ScPb2TaO6 [Pmm2], +2% uniaxial strain along [001], other dimensions held
functional: HSEsol
theoretical E$_{g}$^dir: 3.726 eV

rutile titanium dioxide [P4$_{2}$/mnm, #136], under biaxial strain of -1% in the (001) plane
functional: GW (G₀W₀@PBE)
theoretical E$_{g}$^dir: 3.203 eV
measured: unstrained TiO2 (rutile, P42/mnm): smallest direct gap 3.2 eV